- diamond cubic Si [Fd-3m], antimony on a lattice site complexed with platinum on a lattice site, charge 0, spin 1/2, about Cs symmetry, nucleus: Si with 1 Pt at 2.30 Å and 3 Si at 2.32 to 2.41 Å, 2.3 Å from the atom with the most spin, mean of 2 alike: hybrid DFT (HSE06) Voronoi spin population of the atom 0.056 electrons, local s-channel spin population (PAW-sphere projection) 0.002 electrons, spin-up minus spin-down p occupation in the atom's PAW sphere 0.011 electrons, d contribution to the site's PAW-sphere spin magnetisation 0.005 electrons
- 3C-GaP, tin-for-phosphorus substitution, charge 0, spin 1/2, about C1 symmetry, nucleus: P with 4 Ga at 2.33 to 2.37 Å, 3.97 Å from the atom with the most spin: PBEsol on HSE06 geometries Voronoi spin population of the atom 0.031 electrons
- zinc-blende GaAs, gallium monovacancy complexed with a tin-for-gallium substitution, charge -1, spin 1/2, about C1 symmetry, nucleus: Sn with 4 As at 2.58 to 2.61 Å, part of the defect, 4.6 Å from the atom with the most spin: r2SCAN on HSE06 geometries (remark: probably depends on the cell's size; sensitive to the k-mesh) Voronoi spin population of the atom 0.001 electrons
- diamond-cubic Ge [Fd-3m], silicon on a lattice site complexed with nitrogen on a lattice site, at the measured lattice, charge 0, spin 1/2, about Cs symmetry, nucleus: Ge with 4 Ge at 2.45 Å, 6.17 Å from the atom with the most spin, mean of 2 alike: r2SCAN on HSE06 geometries Voronoi spin population of the atom 0.020 electrons
- 3C-SiC, antisite silicon on the carbon sublattice, 3C polytype, charge +1, spin 1/2, about Cs symmetry, nucleus: C with 4 Si at 1.88 to 1.89 Å, 3.12 Å from the atom with the most spin: r2SCAN on HSE06 geometries Voronoi spin population of the atom 0.036 electrons
- ZrSiO4 [I41/amd], interstitial H next to interstitial H, charge +1, spin 1/2, about C1 symmetry, nucleus: Zr with 8 O at 2.16 to 2.49 Å, with the most spin: hybrid DFT (HSE06) (remark: this charge is never the stable one) Voronoi spin population of the atom 0.722 electrons, local s-channel spin population (PAW-sphere projection) 0.063 electrons, spin-up minus spin-down p occupation in the atom's PAW sphere -0.003 electrons, d contribution to the site's PAW-sphere spin magnetisation 0.573 electrons, f-orbital spin population in the atom's PAW sphere 0.001 electrons
- BN [F-43m], Fe on B's site, charge -1, spin 2, about D2d symmetry, nucleus: Fe with 4 N at 1.84 Å, part of the defect and with the most spin: PBEsol on HSE06 geometries (remark: not a gapped ground state in this method) Voronoi spin population of the atom 3.021 electrons
- β-Si3N4, antisite silicon on the nitrogen sublattice complexed with an oxygen-for-nitrogen substitution, charge -1, spin 1/2, on the N site with 3 Si at a mean 1.74 Å and the N site with 3 Si at a mean 1.74 Å, about C1 symmetry, nucleus: Si with 3 Si at 2.17 to 2.19 Å, part of the defect, 2.54 Å from the atom with the most spin: DD-PBE0 on HSE06 geometries Voronoi spin population of the atom 0.112 electrons